First-principles data

Q: What does HISS give for V$_{5}$TaSe$_{4}$ (space group Cmmm, #65)?
A: The computed band gap is 0.0 eV.

Q: What does PBEsol+DMFT give for L12 CoNi$_{3}$ (+2.4% isotropic strain within the (001) plane)?
A: The largest lasting moment of a d shell in the paramagnet is 1.450 μB, the largest instantaneous moment of a d shell is 1.810 μB and the mass enhancement of the quasiparticles is 3.127.

Q: What does revTPSS give for Zn$_{4}$MgSTe$_{4}$ (space group I$\bar{4}$, #82) (remark: doubtful: it includes the strain energy of another functional's geometry)?
A: The energy of formation is -0.5 eV per atom.

Q: What does HSE06 give for Sc$_{2}$SbBi (space group P6$_{3}$/mmc, #194)?
A: The density of states within about 0.2 eV of the Fermi level is 0.143 states/eV per atom.

Q: What does HSE03 give for EuLaZn3In (space group P3m1)?
A: The volume is 26 Å³ per atom.

Q: What does r2SCAN give for SnLi$_{2}$Se$_{3}$ (space group Imm2, #44)?
A: The energy of formation is -1.0 eV per atom.

Q: What does r2SCAN give for IrTi$_{5}$ (space group Cmmm, #65)?
A: The energy of formation is -0.4 eV per atom.

Task: estimate the optB88-vdW result for chalcopyrite CdGeP$_{2}$ (space group I$\bar{4}$2d, #122).
Answer: lowest optical phonon at the zone centre (negative if imaginary) 60.02 cm⁻¹

Q: What does PET-MAD-S 1.6 (machine-learned potential) give for GaKRbF$_{5}$ (space group Pmmm, #47)?
A: The volume is 18 Å³ per atom.

Q: What does PBEsol give for AgSbSe2S (space group Cmc21)?
A: The energy of formation is -0.1 eV per atom.

Task: estimate the mBEEF result for Ti$_{2}$ZrPb$_{3}$O$_{9}$ (space group P4mm, #99).
Answer: computed smallest direct gap 3.380 eV

Task: estimate the HSE12s result for L12 Ni$_{3}$Ge (space group Pm$\bar{3}$m, #221).
Answer: volume 11 Å³ per atom